Compound  Symmetry  Case  Theory  Remark  Result
NbRhSi  Pnma  geometry optimized at the r²SCAN level, axis convention b < a < c  LAK  -  Fermi velocity averaged over the Fermi surface 3.22 ×10⁵ m/s
O-enriched TiN(001)/monoclinic ZrO2(010)/TiN(001) heterostructure (O excess of 5.5 nm⁻²)  -  O atom (bonded to 1 Ti at 1.91 Å and 2 Zr at 2.07 to 2.14 Å; bonded to the added Ti; 4.3 Å into the monoclinic ZrO2(010) from the electrode's outer plane) at Ti on Zr's site (3.0 Å into the monoclinic ZrO2(010) from the electrode's outer plane) in a stack  r²SCAN ΔSCF  atoms' shifts narrowly missed their lab check; one small model of the interface; the oxide's binding energies are probably too high  O 1s core-level binding energy referenced to E_F and calibrated against one experimental peak 530.11 eV
O-site H (H_O) in a low-density amorphous InGaZnO4 model (5.53 g/cm³)  -  +1 charge state, H–In bond lengths 1.81 Å and 2.08 Å, shortest H···O distance 2.61 Å  DFT-r2SCAN  a learned potential made the glass; this method's wavenumbers just missed their lab check  frequency of the highest harmonic H mode 1522 cm⁻¹; Bader charge on H -0.43 e
anatase TiO2 with 1 Y for Ti and 1 interstitial H in 16 formula units  -  lowest arrangement found, stress-free  DFT (LDA)  the same calculation in r2SCAN+rVV10 missed its lab check; the rutile cell can't hold a distortion that may lower it; these methods wrongly put other TiO2 phases below rutile  ΔE vs. rutile -21.7 meV per formula unit
gaseous WF5(NEtMe)  -  name: (ethylmethylamido)pentafluorotungsten  ωB97M-V//ωB97X-D3(BJ)  -  N 2p character of the orbital vacated on vertical ionization 53 %; W 5d character of the orbital vacated on vertical ionization 13 %; F 2p character of the orbital vacated on vertical ionization 12 %; H 1s character of the orbital vacated on vertical ionization 10 %; C 2p character of the orbital vacated on vertical ionization 9 %; root-mean-square radius of the orbital emptied on vertical ionisation 1.7 Å
Si  Fd-3m  interstitial W at the Frank partial of interstitial type, Burgers vector 1/3⟨111⟩, line along ⟨110⟩, fault plane (111), core structure: 5/7 ring, with every atom fourfold, one defect per 15.4 Å of line  DFT-r2SCAN  not checked against measurements  (+1/0) transition level above the bulk valence band maximum for the defect in bulk material 0.12 eV
polar orthorhombic (Pca21) ZrO2 with Al on 6.25% of the cation sites and Ta on 6.25% of the cation sites  -  zero stress, one Zr28Al2Ta2O64 special quasirandom structure (SQS)  DFT (LDA)  -  mean strain-clamped static permittivity, electronic plus ionic 25.1; clamped static relative permittivity along a (long axis) 20.7; static dielectric tensor component ε_22 at constant strain 27.1; static dielectric constant along the polar c axis at fixed strain 27.4
Ir(111) with 1.0 F per nm² on its terrace  -  etch step *IrF5 + *F → IrF6(g) (the Ir is an adatom, and takes F from the terrace), 1.02 nm² cell  r²SCAN+rVV10  the open-shell product is less sure  zero-point vibrational energy correction to the reaction energy, final state the separated products 0.03 eV
tetragonal (P42/nmc) Hf0.5Zr0.5O2 with Gd on 6.25% of the cation sites, Ce on 3.12% of the cation sites and compensating vacancies on 1.56% of the O sites  -  stress-free, one quasi-random Zr15Hf14Gd2CeO63 cell  DFT-r2SCAN  the same calculation in r2SCAN+rVV10 missed its lab check; the tetragonal cell is distorted, and is tetragonal only on average  mean strain-clamped static permittivity, electronic plus ionic 45.9; lowest eigenvalue of the clamped static dielectric tensor 22.2; ε_2^S (static, ε_1^S ≤ ε_2^S ≤ ε_3^S, principal values) 49.7; ε_max^S (static, largest principal value) 65.7
a-Hf0.5Zr0.5O2/a-SiO2 interface with a nearby oxygen vacancy  -  0.3 Å from interface 1 in a-Hf0.5Zr0.5O2, coordinated by 1 Si and 1 Zr, E_F at the a-Hf0.5Zr0.5O2 VBM, chemical potential referenced to O2 molecules  HISS  one site in one model; a lower structure may be missing; not checked against measurements  E_f (q = +2) -1.83 eV
interstitial Cu in amorphous La2Si2O7  -  charge state -1, E_F at midgap, averaged over the lowest-energy site of each cell  HSE06 on r²SCAN geometries  not checked against measurements; a learned potential made the glass  solution energy with a gas-phase Cu atom as reference 0.24 eV
gas-phase ion-pair formation e⁻ + Ru(C6H6)(cod) → Ru(cod)⁻ + C6H6⁺ + e⁻  -  cod: 1,5-cyclooctadiene  r²SCAN-D4//ωB97X-D3(BJ)  not checked against measurements  thermochemical reaction threshold ΔE(0 K) 11.28 eV
In-Ga-O in the amorphous phase (In:Ga at. ratio 3:1)  -  O atom (bonded to 4 In; 3.85 Å from the defect) at interstitial H (charge -1; as H on metal; nearest metals In at 1.8 Å, In at 2.0 Å, Ga at 2.8 Å, In at 3.0 Å and Ga at 3.7 Å)  HSE06 on r²SCAN geometries  such values missed their lab check; a learned potential made the glass; usually not the lowest form at this charge  nuclear quadrupole coupling constant C_Q of ¹⁷O 2.56 MHz
HfO2(001) (monoclinic, hydroxylated, 7.6 bridging OH/nm²)  -  band of the rock of CH3 bonded to Si (mixed with the antisymmetric Si-C stretch of CH3 bonded to Si; the 3rd highest in wavenumber of 3 such; 2 modes per cell) at the reacting site after the step O-H* + SiMe3(NMe2) → O-SiMe3* + HNMe2, 1.1 nm² per periodic cell  DFT-PBEsol  not checked against measurements; the product may have lower forms  IR intensity per cell with the field normal to the surface 0.2 km/mol
bare Mo(110)  -  reaction Ru(PhEt)(Et-chd) → C16H21Ru* + H* (by C-H scission; Ru(PhEt)(Et-chd) = (1-ethyl-1,4-cyclohexadiene)(ethylbenzene)ruthenium), 1.12 nm² cell  r²SCAN+rVV10  crowded by its periodic images  C–H separation at the saddle point for the bond that breaks 1.61 Å; lower bound on ν_imag of the transition state 1027 cm⁻¹; zero-point energy correction to the transition-state energy relative to the separated reactants -0.37 eV
amorphous Al2O3 surface bearing 7.2 OH groups per nm²  -  reaction MoCl5 → MoCl4* + Cl* at a full inhibitor layer of pyrrole (bound by pyrrole + OH* → C4H4N* + H2O; 2.7 per nm²), supercell area 1.11 nm², p_gas = 10 Pa  transition-state theory on optB88-vdW//r²SCAN+rVV10  not checked against measurements; one patch of a glass that a learned potential made; the slab has a lower form; with estimated vibrations  log10 of the first-order rate constant for reaction of the adsorbed species, in s⁻¹, at 400 °C 5.4
O out-diffusion at Si-terminated TaSi2(10-12)  -  O areal density 1.0 nm⁻², from the energetically preferred site 2.15–4.3 Å below the surface to that in the top 2.15 Å  rev-vdW-DF2 + harmonic transition-state theory  not checked against measurements  decadic logarithm of the 200 °C rate coefficient in s⁻¹ 12.1; decadic logarithm of the 300 °C rate coefficient in s⁻¹ 12.2; decadic logarithm of the 400 °C rate coefficient in s⁻¹ 12.3
Gd,F-codoped t-Hf0.5Zr0.5O2 (P42/nmc) with 6.25% Gd on the cation sublattice and 3.12% F on the anion sublattice  -  zero stress, one Hf15Zr15Gd2O62F2 special quasirandom structure (SQS)  DFT-PBEsol  the same calculation in r2SCAN+rVV10 missed its lab check  energy relative to the polar orthorhombic Pca2_1 phase 41.8 meV per formula unit
interstitial H at the coincidence interface of tetragonal MoSi2(110) with bcc Ta(110)  -  lowest-energy site, 1 solute per 1.06 nm², 3:7 coincidence of surface cells, 24.7° rotation, Ta strained 1.4% and -3.1%  DFT-r2SCAN  an idealized interface, with no sites tried inside the Ta  shortest H-Ta distance from the solute 1.92 Å; q_Bader of the H solute -0.72 e; Voronoi polyhedral volume of the H solute atom 10.2 Å³
W  -  C_i migration, path: the lowest for long-range travel  DFT-PBEsol  -  activation energy for migration 1.59 eV
GaN (P63mc) with Si on 2.78% of the N sites (1.2×10²¹ cm⁻³)  -  periodic array of neutral dopants, at the undoped r2SCAN lattice, no spin-orbit coupling  LAK on r²SCAN geometries  not checked against measurements  total magnetic moment per dopant 1 μB; magnetic moment of the silicon atom 0.19 μB; magnetic moment on the nearest neighbors of Si 0.16 μB
low quartz (SiO2)  -  F_i-C_O, charge -1, atom: F with 1 C at 1.46 Å, part of the defect  HSE06 ΔSCF on r²SCAN geometries  such values missed their lab check, which had only other elements  F 1s binding energy minus that of fluorine substituting for oxygen in charge state +1 -6.50 eV
bilayer of GaSe-type In2SSe (S-In-In-Se from the bottom) on InSe in AbbA CaaC stacking  -  anion positions in capital letters, lowest plane first, strained to remove the lattice mismatch  rev-vdW-DF2  not checked against measurements; sensitive to the choice of valence shells  total energy relative to the AbbA BccB-stacked bilayer 1.86 meV per unit cell; van der Waals gap (distance between facing atomic planes) 2.969 Å
perovskite CaTiO3  -  (001) film at -3% biaxial strain, space group Pm  DFT (LDA)  not checked against measurements  strain energy relative to the unstrained cell 113.2 meV per formula unit; mean in-plane stress (positive for tension) -11.3 GPa
Al adatom on free-standing 1H-phase MoS2 monolayer with three missing S columns about a single ring  -  landing site, 75 atoms in the sheet supercell  HSE06+rVV10 on r²SCAN+rVV10 geometries  -  top filled electronic level, measured from the vacuum level on the side where the atom sits -6.02 eV; E_LUMO vs. vacuum level on the side with the atom -5.20 eV
the reaction CH* + O* → OH* + C* on Rh(211)  -  -  optB88-vdW//rev-vdW-DF2  not checked against measurements  surface reaction energy ΔE, each adsorbate in its own cell -0.23 eV
splitting of chemisorbed CH3C(CH2)N into adsorbed CH3CCH2 and a nitrogen adatom on Al-terminated θ-CuAl2(001)  -  -  harmonic transition-state theory on RPBE//rev-vdW-DF2  -  log10 k_fwd (s⁻¹) at 200 °C 2.0; log10 k_fwd (s⁻¹) at 300 °C 3.9; log10 k_fwd (s⁻¹) at 400 °C 5.2; common logarithm of the rate constant of the back reaction in s⁻¹ per site, at 300 °C and unit coverages -0.3
gas-phase reaction GeCp2 + H2O → GeCp(OH) + CpH  -  -  PBE0-D3(BJ)  not checked against measurements; the barrier from the reactants' complex may be much higher  enthalpy of activation, ΔH‡, at T = 298 K for a single step, with separated reactants as the zero of enthalpy 42.2 kJ mol⁻¹; ΔS^‡ of the elementary step at 298 K and 1 bar, vs. separated reactants -162 J/(mol K)
a Si dangling bond (backed by three N) near the interface of Si3N4 on the polar faces of Al0.25Ga0.75N  -  1.0 Å into the amorphous Si3N4 from interface 2, the N face, (000-1), of Al0.25Ga0.75N against Si3N4, total charge +1, reaction: Si-H + H on an anion → bare Si + H2  HISS  one path at one site in one model; the bonds that change differ from those named; the end is hardly a minimum; not checked against measurements  FS energy vs. bare neutral DB, H2(g) and a hole at the Al0.25Ga0.75N VB edge -3.17 eV
gaseous GeH2(OH)  -  name: dihydrido(hydroxo)germanium  ωB97X-D3(BJ)  -  Hirshfeld charge on Ge 0.28 e; minimum Hirshfeld atomic charge among terminal H atoms on the central Ge -0.06 e; most positive Hirshfeld partial charge on a single terminal H at the Ge centre -0.05 e; sum of Hirshfeld atomic charges over the OH ligand -0.17 e; Hirshfeld atomic spin population of germanium 0.74; min. Hirshfeld spin pop. per terminal H on central Ge 0.07
In-Ga-O in the amorphous phase (In:Ga at. ratio 1:5)  -  O vacancy (charge +1; the missing O was bonded to 1 In and 2 Ga; nearest metals Ga at 1.6 Å, Ga at 1.7 Å, In at 2.6 Å, Ga at 3.3 Å and In at 3.7 Å)  LAK on r²SCAN geometries  not checked against measurements; a learned potential made the glass; this form is never the stable one in HSE06  standard deviation σ of the entire In, Ga and H hyperfine pattern in ESR 80.7 mT; rms width of the whole ESR spectrum from In, Ga and H hyperfine coupling with the dominant nucleus omitted 29.1 mT; spin-density participation ratio normalised to a cell of about 180 atoms 0.038
4H-SiC  -  Au_Si defect, lowest-energy structure taken separately for each charge  DFT-HSE06  not checked against measurements  trace of the relaxation volume tensor for q = -1, E_F at the VBM 9.3 Å³; relaxation volume at charge -1, Fermi level at the bottom of the conduction band 8.9 Å³; slope of defect formation energy vs. (001) biaxial tensile strain, charge state -1, Fermi level at VBM -134 meV/%; slope of defect formation energy vs. tensile strain, uniaxial stress along [100], charge -1, Fermi level at the valence band edge -53 meV/%